compound  symmetry  method  remark  energy of mixing from Cs5ClI4 and K5ClI4 in the Immm structure [meV/atom]
orthorhombic Cs4KClI4  Immm  GGA-PBEsol  doubtful: the cell and its end members may not have kept one structure  6.162